When a surface Si atom (bonded to H and 2 Si, and to O of the adsorbate; 0.1 Å above the adsorbate-free surface's top heavy atom; one of 2 alike) beside reacted H2O2 (split into O (on Si) and H2O (with no bond to the surface)) on Si(100)-(2×1):H with H–Si–Si–H dimers (adsorbed at a surface density of 0.85 × 10¹⁴ per cm²) is calculated with PBEsol ΔSCF on r²SCAN+rVV10 geometries (remark: other products may be lower), the Si 2p3/2 XPS binding energy referred to the vacuum level of the surface before adsorption and calibrated to a single measured peak is 105.09 eV and the Si 2p3/2 CLS relative to the substrate component is 1.10 eV.
When a Si atom (in a molecule with no bond to the surface; bonded to 3 O and C) of intact adsorbed SiPh(OMe)3 on amorphous SiO2 with 4.1 Si-CH3 per nm² (coverage 0.69 per nm²) is calculated with HSE06 ΔSCF on r²SCAN+rVV10 geometries (remark: its lab check passed, but had no case like this; one small patch, and a learned potential made the glass), the Si 2p3/2 XPS binding energy referred to the vacuum level of the surface before adsorption and calibrated to a single measured peak is 106.48 eV and the Si 2p3/2 CLS relative to the substrate component is -1.62 eV.